orthorhombic Nb3Pd4Si4 [Immm] | r2SCAN+SOC | electronic density of states near the Fermi level (within about 0.4 eV): 0.533 states/eV per atom
Pd12InSn2 [I4/m] | PBEsol | electronic density of states near the Fermi level (within about 0.4 eV): 0.624 states/eV per atom
orthorhombic IrIn2 [Fddd], +1.5% biaxial strain parallel to (001) | r2SCAN | electronic density of states near the Fermi level (within about 0.4 eV): 0.514 states/eV per atom | energy relative to the unstrained structure: 5.750 meV per atom | average in-plane stress (tensile positive): 2.988 GPa
orthorhombic TiNiSi [Pnma], +1.2% shear strain between [010] and [001] | TASK | electronic density of states near the Fermi level (within about 0.4 eV): 0.428 states/eV per atom
hexagonal TaAg3Al2 [P63/mmc], cell parameters taken from TaCu3Al2 | SOGGA11 | electronic density of states near the Fermi level (within about 0.4 eV): 0.403 states/eV per atom
cubic Nb2MoAl [Fm-3m] | r2SCAN | electronic density of states near the Fermi level (within about 0.4 eV): 0.839 states/eV per atom
tetragonal Rh6AgAuZn4 [I4/mmm] | PBEsol | electronic density of states near the Fermi level (within about 0.4 eV): 1.108 states/eV per atom | GH: 66.20 GPa | Hill Young's modulus EH: 178.7 GPa | elastic stiffness coefficient c11: 309.0 GPa | elastic stiffness coefficient c12: 100.4 GPa | elastic stiffness coefficient c13: 184.1 GPa
Sn7Si2C3 [P3m1] | r2SCAN | electronic density of states near the Fermi level (within about 0.4 eV): 0.344 states/eV per atom
PdCuIn [P-6m2] | r2SCAN+rVV10 | electronic density of states near the Fermi level (within about 0.4 eV): 0.321 states/eV per atom
tetragonal CuRuSi2 [P4/mmm], cell parameters taken from CuRuAl2 | r2SCAN | electronic density of states near the Fermi level (within about 0.4 eV): 0.411 states/eV per atom
trigonal SnMo2Se8 [P-3m1] | rVV10 | electronic density of states near the Fermi level (within about 0.4 eV): 0.536 states/eV per atom | GH: 5.03 GPa | Hill Young's modulus EH: 14.30 GPa | elastic stiffness coefficient c11: 46.88 GPa | elastic stiffness coefficient c12: 34.12 GPa | elastic stiffness coefficient c13: 24.51 GPa
orthorhombic UVC2 [Pnma], uniaxial strain ε = +1.5% along [001] | rMS-RPBEl | electronic density of states near the Fermi level (within about 0.4 eV): 0.957 states/eV per atom